Compound; System; Functional; Remark; Result
NiCl2* dissociation to NiCl* and Cl* on the Ni/Si-terminated NiSi(111) surface at a preadsorbed I coverage of 5.2 nm⁻²; 1.16 nm² cell; r2SCAN+rVV10//rev-vdW-DF2; "the same calculation in rev-vdW-DF2 missed its lab check on clean surfaces' barriers; the layer rearranges into a higher form than its reference, and a lower one may exist; it may split as it lands; the barrier may be too high, as the path starts above the reactants' lowest state; the saddle has no imaginary mode on a rigid slab; the saddle is mainly another motion than the bond's breaking"; reaction barrier measured from the adsorbed reactant 0.47 eV
the reaction CCCHCHCHCO* → CHCHCHCC* + CO* on Ir(100); -; RPBE//rev-vdW-DF2; -; reaction barrier measured from the adsorbed reactant 0.10 eV
reaction Al(N(CH3)2)2I* → Al(N(CH3)2)I* + N(CH3)2* on Al/Cu-terminated θ-CuAl2(101); -; r2SCAN+rVV10//rev-vdW-DF2; the same calculation in rev-vdW-DF2 missed its lab check; "reaction barrier measured from the adsorbed reactant 0.63 eV; ETS relative to the gas-phase reactant -2.20 eV"
reaction Si3H8* → SiH3SiH2* + SiH3* on Ni-terminated δ-Ni2Si(100) (axes b < a < c) precovered with 2.9 PF3 per nm²; 1.05 nm² cell; r2SCAN+rVV10//rev-vdW-DF2; "the same calculation in rev-vdW-DF2 missed its lab check on clean surfaces' barriers; the layer rearranges into a higher form than its reference, and a lower one may exist; an adsorbate has partly split; it may split as it lands; the barrier may be too low, as DFT didn't follow the whole path"; reaction barrier measured from the adsorbed reactant 0.40 eV